First-principles data

crystal & space group & method & remark & relative energy E$_{rel}$ (reference: Pmn21 ordering) [meV atom⁻¹] \\
\hline
PdPtB & Cm & vdW-DF-cx & doubtful: it includes the strain energy of another functional's geometry & 1.389 \\
TaLi$_{3}$O$_{4}$ & #51 & GGA-PBEsol & - & 114.1 \\
Cd4S3Se & Pm & PET-OMat-S (machine-learned potential) & - & 2.079 \\
SnPb$_{3}$S$_{4}$ & #51 & WC & doubtful: it includes the strain energy of another functional's geometry & -2.302 \\
MgHF & #46 & r²SCAN & - & 0.813 \\
SnSSe & #26 & HSE06+D3 & - & 2.161 \\